{"compound": "Al1 Cu2 In1 S4", "space_group": "C2, monoclinic", "method": "HSE06", "calculated E_gap [eV]": 2.15}
{"compound": "Ce1 Li1 Sn2", "space_group": "Cmcm, orthorhombic", "method": "HSE06", "calculated E_gap [eV]": 0.00}
{"compound": "Fe5 Pd7", "space_group": "C2/m, monoclinic", "method": "LDA", "calculated E_gap [eV]": 0.00}
{"compound": "S2 Se4 Sn3", "space_group": "C2/m, monoclinic", "system": "freestanding sheet, 1L", "method": "rev-vdW-DF2", "calculated E_gap [eV]": 0.78}
{"compound": "As2 Ca1 La2", "space_group": "P4/mbm, tetragonal", "method": "r2SCAN-L", "calculated E_gap [eV]": 0.00}
{"compound": "Al1 Co2 Ga1(110)", "space_group": "Fm-3m, cubic", "system": "4.0 Å thick layer", "method": "HSE06", "calculated E_gap [eV]": 0.00}
{"compound": "Bi4 Sb1 Sc1 Te9", "space_group": "Cm, monoclinic", "method": "MS-B86bl", "calculated E_gap [eV]": 0.78}
{"compound": "Be1 Hg1 S2(110)", "space_group": "I-42d, tetragonal", "system": "7.7 Å thick layer", "method": "r2SCAN+D3(BJ)", "calculated E_gap [eV]": 2.46}
{"compound": "LaRuGe", "space_group": "P4/nmm", "method": "LDA", "calculated E_gap [eV]": 0.00}
{"compound": "Br1 Co1 Se1", "space_group": "C2/m, monoclinic", "system": "freestanding sheet, 2 ML", "method": "HSE06", "calculated E_gap [eV]": 2.09}
{"compound": "Ag1 Mg1 Sc4 Zn2(11-20)", "space_group": "R-3m, rhombohedral", "system": "7.2 Å thick layer", "method": "HSEsol", "calculated E_gap [eV]": 0.00}
{"compound": "CaNi2Ga", "space_group": "P63/mmc", "method": "vdW-DF2", "calculated E_gap [eV]": 0.00}